1. bixbyite In2O3 (No. 206), scandium dopant on an indium site, in its lowest form at each charge: HSEsol (remark: not checked against measurements) E(0/+) - E_VBM 0.08 eV, pressure coefficient of the (+1/0) charge transition level with respect to the valence band edge -11 meV/GPa, linear pressure coefficient of E_CBM − ε(+1/0) 46 meV/GPa
2. the gas-phase dissociative ionization e⁻ + W(NtBu)2(NMe2)2 → W(NtBu)(NMe2)2⁺ + NtBu + 2 e⁻: B2GP-PLYP-D3(BJ)//ωB97X-D3(BJ) (remark: not checked against measurements) E_th (thermochemical, 0 K) 11.31 eV
3. ZnEt2 adsorbed on 4H-SiC(0001), with one OH on each top Si atom, coverage 0.56 per nm², intact: r2SCAN+rVV10 (remark: an idealized termination) net QTAIM charge of the adsorbate 0.02 e, vacuum energy level shift on adsorption 0.02 eV
4. gas-phase ion-pair formation e⁻ + BH3(py) → BH2(py)⁺ + H⁻ + e⁻, py: pyridine: CCSD(T)//ωB97X-D3(BJ) (remark: not checked against measurements) E_th (thermochemical, 0 K) 8.32 eV
5. α-PbO2-type TiO2 co-doped with 1 Ba on Ti sites and 2 F on O sites in 16 formula units, lowest arrangement found, stress-free, space group P1: HSE06 on r2SCAN+rVV10 geometries (remark: not checked against measurements; the α-PbO2-type cell is partly reconstructed; the α-PbO2-type cell's phonons weren't tested) computed VBM–CBM gap 4.1 eV
6. amorphous indium gallium zinc oxide with an atomic ratio of In:Ga:Zn = 2:3:1, O atom (bonded to 1 In and 2 Ga; 2.75 Å from the defect) at interstitial H (charge -1; as a hydroxyl; nearest metals Ga at 2.5 Å, Ga at 2.6 Å, Ga at 2.6 Å, In at 2.9 Å and In at 2.9 Å): DFT-r2SCAN (remark: not checked against measurements; a learned potential made the glass; it may ionize in a larger cell; metals trap two of the electrons, and in HSE06 such forms are almost never as stable as charge +1; without the cell's charged background, about 0.2 eV higher per unit of positive charge; with the core hole its sign may differ) initial-state oxygen 1s core-electron binding energy minus its mean value in the film without defects 0.20 eV, O 1s binding energy shift without final-state effects, relative to the same atom in the absence of the defect 0.03 eV
7. gaseous AlMe(OAc), name: (acetato)(methyl)aluminium: ωB97M-V//ωB97X-D3(BJ) (remark: not checked against measurements) vertical ionization energy 6.90 eV, AIE 5.80 eV, vertical electron affinity 0.49 eV, adiabatic EA 0.98 eV, E(neutral) − E(anion) at the anion's equilibrium geometry 1.40 eV
8. YAG (Y3Al5O12) (Ia-3d), N on O's site, with the pure elements as reservoirs: DFT-HSE06 (remark: not checked against measurements) formation energy (E_F = E_g/2) 5.34 eV, defect charge state q (E_F at midgap) -1 e, energy of formation for net charge +4 with the electron chemical potential at the VBM -0.83 eV, energy of formation for net charge +2 with the electron chemical potential at the VBM 2.41 eV, energy of formation for net charge 0 with the electron chemical potential at the VBM 5.75 eV, energy of formation for net charge -1 with the electron chemical potential at the VBM 8.49 eV
9. gas-phase ion-pair formation e⁻ + Rh(NMe2) → Rh⁺ + NMe2⁻ + e⁻: PBE0-D3(BJ)//ωB97X-D3(BJ) (remark: not checked against measurements; an atom's spin-orbit lowering may be too small) E_th (thermochemical, 0 K) 9.25 eV
10. Ru interstitial in carbon-doped oxide (SiCOH) with CH3:Si = 2:3, charge -1, Fermi level at mid-gap, mean over cells' lowest sites: DFT-r2SCAN (remark: not checked against measurements; the glass is a bond-switching model) formation energy in the Ru-rich limit (bulk Ru reference) 5.85 eV, solution energy relative to a free ruthenium atom -0.42 eV
11. gaseous Al(C2H5)Cl2: PBE0-D3(BJ) permanent dipole moment 2.18 D, E_HOMO -8.32 eV, computed frontier orbital energy gap 7.40 eV, E_ZPE 178.4 kJ/mol, standard-state entropy at 298 K 368 J/(mol K)
12. dissociation of MgI⁺ into Mg and I⁺ in the gas phase: ωB97M-V//ωB97X-D3(BJ) (remark: not checked against measurements) 0 K dissociation energy 4.64 eV
13. clean Co(0001), surface Co atom (bonded to 9 Co, and to Mo of the adsorbate; 0.1 Å below the adsorbate-free surface's top heavy atom) beside the adsorbed product of the step MoO2Cl* → MoO2* + Cl* (earlier: MoO2Cl2 dissociates at its bond to Cl), coverage 1.19 per nm²: r2SCAN ΔSCF on r2SCAN+rVV10 geometries (remark: its lab check passed, but had no case like this; the product may have lower forms; about the mean of a spin-split line) Co 2p3/2 BE shift from the substrate signal 0.16 eV, initial-state component of the Co 2p3/2 binding energy shift with respect to the substrate line 0.03 eV, core-hole screening contribution to the Co 2p3/2 BE shift relative to the substrate signal 0.13 eV
14. pair of neutral H and K atoms in vacuum, lowest electronic state found, positive if the K end is positive: scalar-relativistic r2SCAN permanent dipole moment (PDM) at R = 0.6 Å 2.52 D, permanent dipole moment (PDM) at R = 0.7 Å 0.94 D, permanent dipole moment (PDM) at R = 0.8 Å 1.54 D, permanent dipole moment (PDM) at R = 0.9 Å 1.35 D, permanent dipole moment (PDM) at R = 1 Å 1.67 D, permanent dipole moment (PDM) at R = 1.1 Å 2.39 D
15. an isolated pair of neutral Ag and Hf atoms, lowest electronic state found, head-on collision, by centre-of-mass energy: scalar-relativistic LDA (remark: not checked against measurements) minimum approach distance at an energy of 300 eV 0.950 angstrom, minimum approach distance at an energy of 1000 eV 0.721 angstrom, minimum approach distance at an energy of 3000 eV 0.532 angstrom
16. pair of neutral C and Rb atoms in vacuum, lowest electronic state found, spin-unrestricted: scalar-relativistic r2SCAN net unpaired electron count at an internuclear distance of 1.5 Å 1, net unpaired electron count at an internuclear distance of 1.6 Å 1, net unpaired electron count at an internuclear distance of 1.8 Å 1, net unpaired electron count at an internuclear distance of 2 Å 3, net unpaired electron count at an internuclear distance of 2.2 Å 3
17. an isolated pair of neutral Cu and Re atoms, lowest electronic state found, classical scattering by the repulsive part of the potential, by centre-of-mass energy: scalar-relativistic CCSD(T) (remark: not checked against measurements; less sure, as one determinant describes the pair poorly) σ_m at 100 eV 4.24 Å²
18. amorphous indium gallium zinc oxide with an atomic ratio of In:Ga:Zn = 3:1:2, Zn atom (bonded to 5 O at 1.94 to 2.29 Å), defect-free, quenched sample 7: r2SCAN with semicore states (remark: such values missed their lab check; a learned potential made the glass) zinc-67 quadrupolar coupling C_Q 16.3 MHz
19. a-InGaZnO4 model prepared by cooling at 270 K/ps, In atom (neighbours O at 2.04, 2.10, 2.15, 2.19 and 2.27 Å; nearest metal Ga at 3.21 Å), defect-free, quenched sample 3: HSE06 ΔSCF on r2SCAN geometries (remark: not checked against measurements; a learned potential made the glass) indium 3d core-level binding energy minus its mean value in the film without defects 0.50 eV
20. bare Mo(110), reaction MoO2Cl2 → MoO2Cl* + Cl* at a full inhibitor layer of 1-hexyne (bound by BuCCH → C6H9* + ½ H2; 5.9 per nm²), 1.54 nm² cell, gas at 10 Pa: transition-state theory on rev-vdW-DF2//r2SCAN+rVV10 (remark: not checked against measurements; from a constrained structure, not a true saddle; the inhibitors move aside, over an unknown barrier; the top may be a constrained point on the way into the layer; with estimated vibrations) Arrhenius E_a of the reaction from the adsorbed state at 400 °C 2.44 eV, log10 of the forward rate constant from the adsorbed state (s⁻¹) at 400 °C -6.5, log10 of the rate constant of the reverse reaction in s⁻¹ at 400 °C -1.3, lg(r_f / s⁻¹) per site, reverse reaction excluded, T = 400 °C -16.9
21. gas-phase reaction MoCl5(NH3) → MoCl5 + NH3: r2SCAN-D4//PBE0-D3(BJ) (remark: this method missed its lab check) reaction enthalpy for bond cleavage at 298 K 100.5 kJ/mol
22. C2H2* → 2 CH* on I-precovered Rh(111) (4.0 I/nm²), 1.01 nm² cell: rev-vdW-DF2 (remark: not checked against measurements) surface reaction energy ΔE, each adsorbate in its own cell -0.48 eV
23. amorphous In-Ga-Zn oxide (In:Ga:Zn = 2:1:2), Ga atom (bonded to 5 O; 3.69 Å from the defect) at interstitial H (charge -1; as H on metal; nearest metals Zn at 1.5 Å, Zn at 1.9 Å, Zn at 2.3 Å, In at 2.7 Å and Zn at 3.3 Å): HSE06 on r2SCAN geometries (remark: such values missed their lab check; a learned potential made the glass; usually not the lowest form at this charge; includes a lasting rearrangement of the glass) quadrupole interaction constant C_Q of the ⁷¹Ga nucleus -12.1 MHz
24. amorphous indium gallium zinc oxide with an atomic ratio of In:Ga:Zn = 1:4:1, Zn atom (neighbours O at 1.95, 2.01, 2.05 and 2.26 Å; nearest metal Ga at 2.81 Å; 1.78 Å from the defect) at an O vacancy (charge +1; the missing O was bonded to 2 Ga and 1 Zn; nearest metals Zn at 1.8 Å, Ga at 1.8 Å, Ga at 2.3 Å, Zn at 3.5 Å and In at 3.6 Å): LAK on r2SCAN geometries (remark: not checked against measurements; a learned potential made the glass; the isotropic part lacks core polarization; this form is never the stable one in HSE06) isotropic value of the ⁶⁷Zn hyperfine A tensor 137 MHz, smallest-magnitude principal value of the ⁶⁷Zn hyperfine tensor 126 MHz, intermediate-magnitude principal value of the ⁶⁷Zn hyperfine tensor 128 MHz, principal value of A(⁶⁷Zn) with the largest magnitude 157 MHz